DFT results

compound & space group & case & functional & remark & result \\
\hline
Si substituting for Co at the B20 CoSi(001)/N-terminated TiN(111) coincidence interface & - & 1.15 nm² per antisite atom, 6:15 surface unit cells, rotation angle 0°, misfit strains of 1.5% and -2.4% taken up by TiN & RPBE & not checked against measurements; an idealized interface, with no sites tried inside the TiN; the host has moments that may be an artifact; the interface was relaxed in a higher electronic state & min E_seg vs. substitutional solute in bulk CoSi (E_seg < 0: segregation favored) -2.57 eV \\
the reaction RuCl4* → RuCl3* + Cl* on Al-terminated RuAl(100) precovered with 2.8 CH3CH(CH2)CH3 per nm² & - & 1.07 nm² cell & optB88-vdW//rev-vdW-DF2 & the same calculation in rev-vdW-DF2 missed its lab check on clean surfaces' barriers & TS energy vs. gas-phase reactant -5.33 eV; TS energy shift, covered minus clean surface, gas-referenced 1.13 eV \\
Ca/Ti co-substituted wurtzite Al0.67Sc0.33N with cation-site fractions of 8.33% Ca and 8.33% Ti & - & no applied stress, one SQS realization with cell contents Al24Sc16Ti4Ca4N48, uniformly poled (one domain) & r2SCAN & the same calculation in r2SCAN+rVV10 missed its lab check; uncertain, as one strain is very soft & piezoelectric tensor component d31 -12.5 pm/V; piezoelectric tensor component d15 -2.0 pm/V \\
the aqueous cleavage of the Hf-O bond of Hf(OH)3-OHf(OH)3 (a cluster model of HfO2) by oxalic acid & - & 3 further explicit waters, etchant at 1 mol/L, a path on which the metal first binds the new group & ωB97M-V/C-PCM//B3LYP-D4 & this method missed its lab check; includes the metal's uptake of water; the metal may hold too few waters; forms with a further bridge, which can be much lower, were left out & Gibbs free energy of the first intermediate (bond intact, new non-water ligand on the metal) relative to the separated reactants at 25 °C -189.4 kJ/mol; G(TS2) − ΣG(isolated reactants) for the Hf–O bond-forming step at 25 °C -156.7 kJ/mol; Gibbs free energy of the second intermediate (bond intact, new non-water ligand on the metal) relative to the separated reactants at 25 °C -219.9 kJ/mol; Gibbs free energy of TS3 (Hf-O bond cleavage) relative to the separated reactants at 25 °C -165.4 kJ/mol; free energy of the product complex with respect to the isolated reactants at 25 °C -207.0 kJ/mol \\
RuSi & Pm-3m, No. 221 & point defect Cr_{Si} & optB86b-vdW on r2SCAN geometries & not checked against measurements & Cr impurity formation energy, referenced to bulk Cr and bulk Si 0.97 eV \\
4H-SiC & - & point defect Co_{i}, 4H, Q = +1, 2 unpaired e⁻, carrier–phonon scattering omitted, trace/3 of the tensor & HSE06 (partly with r2SCAN force constants) + T-matrix and Boltzmann transport & the same calculation in r2SCAN missed its lab check on dopants that give free carriers; the defect's scattering is probably a little low; leaves out scattering by the defect's spin or reorientation & lattice thermal conductivity κL (300 K, 1e17 defects/cm³) 470 W/(m·K); κph (T = 300 K, n_def = 1 × 10¹⁸ cm⁻³) 455 W/(m·K); κL at room temperature with 1 × 10¹⁹ defects/cm³ 373 W/(m·K); κph (T = 300 K, N_def = 1 × 10²⁰ cm⁻³) 206 W/(m·K) \\
clean GaSb (110) facet & - & neutral As atom on Sb's site, in-plane supercell area 1.58 nm² & r2SCAN+rVV10 & this method missed its lab check & E_seg (layer 6 → top layer), negative if favorable 0.07 eV; segregation energy from the sixth atomic layer to the second atomic layer, negative if favourable -0.05 eV; ΔE_seg(L6→L3), negative for favourable segregation 0.04 eV; segregation energy from the sixth to the fourth atomic layer, negative if favourable 0.00 eV \\
pristine Al(111) & - & ordered monolayer of the carboxylic acid C7H6O2 (R-COOH → RCOO* + ½ H2, R = phenyl), surface density 4.15 molecules per nm², 2 in each cell & optB88-vdW on rev-vdW-DF2 geometries & this kind of calculation missed its lab check; such changes were mostly too negative; noisy by about 0.05 eV; a thicker slab binds a little more weakly & overlayer-induced change in work function ΔW -1.49 eV \\
Cl_O in amorphous Ga-Zn oxide (Ga:Zn = 1:1) & - & in place of an O atom that had two Ga neighbors at 1.86 and 1.87 Å and one Zn neighbor at 1.93 Å & r2SCAN & a learned potential made the glass; not checked against measurements; one site in one model & energy change on filling the oxygen vacancy from ½Cl2 (charge 0 before and +1 after, Fermi level at the conduction band edge, negative if favourable) -1.86 eV; energy change on filling the oxygen vacancy from ½Cl2 (charge +2 before and +1 after, Fermi level at the conduction band edge, negative if favourable) -2.65 eV \\
wurtzite GaN & P6_3mc, No. 186 & Sc_{Ga}–B_{Ga}, ground-state structure at each charge state q & DD-r2SCAN & not checked against measurements & defect relaxation volume for q = 0 -7.3 Å3; dE_f/dε for biaxial strain in the (001) plane, tension positive, q = 0 120 meV/%; strain derivative of the defect formation energy for uniaxial stress along [100] (tensile strain positive), charge state 0, minimum over defect orientations 35 meV/%; strain sensitivity of the defect formation energy under [100] uniaxial tensile stress, signed maximum over orientations (q = 0) 51 meV/% \\
fluorinated m-HfO2(-111) at a coverage of 18.3 F atoms nm⁻² & - & O atom (bonded to H and C; donating an H bond to F) of intact adsorbed EtCOOH, θ = 0.76 nm⁻² & HSE06 ΔSCF on r2SCAN+rVV10 geometries & its lab check passed, but had no case like this; the surface is metastable, as it has a lower form; a bond of the surface opens & O 1s binding energy (referenced to the vacuum level of the adsorbate-free surface, calibrated to one measured line) 540.48 eV; O 1s CLS relative to the substrate component 2.53 eV \\
w-ZnO:Ca with Ca at 25% of cation sites & - & film orientation (0001), -2% biaxial strain, Zn36Ca12O48 simulation cell, one quasi-random structure & r2SCAN+rVV10 & - & mean Born effective charge of Zn, ⊥ c 2.02 e; mean transverse (Born) effective charge Z*T of Zn for displacement and polarization along c 2.07 e; mean Born effective charge of Ca, ⊥ c 2.27 e; mean transverse (Born) effective charge Z*T of Ca for displacement and polarization along c 2.33 e; mean Born effective charge of O, ⊥ c -2.08 e; mean transverse (Born) effective charge Z*T of O for displacement and polarization along c -2.14 e \\